Q: What does HSE12s give for TiTaGe [I4/mmm, No. 139]?
A: The density of states within about 0.2 eV of the Fermi level is 0.409 states/eV per atom.